DFT results

Task: estimate the MACE-MPA-0 (machine-learned potential) result for In2Ga2AsSb3 (space group Amm2).
Answer: volume 31.4 Å³/atom

Task: estimate the PBE+D3(BJ) result for ordered In0.5Ga0.5Se (space group R3m).
Answer: energy of formation -0.51 eV/atom

Q: What does revPBE give for the (111) facet of bcc Fe (4.9 Å thin film)?
A: The net moment is 2.64 μB/atom.

Task: estimate the DFT (PBE) result for Heusler TiCo2Mn (space group Fm-3m).
Answer: theoretical band gap 0.00 eV